Calculated properties

rVV10 run on monoclinic AsI2PTe2 (Pm, monoclinic) finished: average volume per atom = 31.8 Å^3/atom